First-principles data

Calculations on Fr₂MoOCl₅ (I4mm) with HISS yield a V/N of 32.3 A^3/atom.
With PET-MAD-S 1.6 (machine-learned potential), we obtain for Al₇P₂As₂Sb₃ (I4̄m2) a lowest optical-branch frequency at the BZ center (negative for an imaginary mode) of 48.97 cm⁻¹, an orientation-averaged phonon thermal conductivity at 300 K of 26.36 W m-1 K-1, a κ_lat ⊥ c at 300 K of 32.44 W m-1 K-1 and an average lattice thermal conductivity of the isotopically pure crystal at 300 K of 26.69 W m-1 K-1.